Calculated properties

Compound; Space group; System; Functional; Result
MoSi; No. 129; Sb in dilute solid solution; r2SCAN meta-GGA; "heat of solution of Sb 1.43 eV; heat of solution of Sb at saturation 1.43 eV; change of volume by one atom of Sb 9.0 Å³"
ordered TiGe0.25Si0.75; No. 11; Sb in dilute solid solution; r2SCAN meta-GGA; "heat of solution of Sb 1.38 eV; heat of solution of Sb at saturation 1.38 eV; change of volume by one atom of Sb 10.8 Å³"
Sc3Si5; No. 189; Sb in dilute solid solution; r2SCAN meta-GGA; "heat of solution of Sb 1.08 eV; heat of solution of Sb at saturation 1.58 eV; change of volume by one atom of Sb 18.5 Å³; excess of the heat at saturation over that from the element 0.50 eV"
CoNiSi4; R-3m; dilute Sb solute; r2SCAN meta-GGA; "heat of solution of Sb 1.64 eV; heat of solution of Sb at saturation 1.64 eV; change of volume by one atom of Sb 10.8 Å³; excess of the heat at saturation over that from the element 0.00 eV"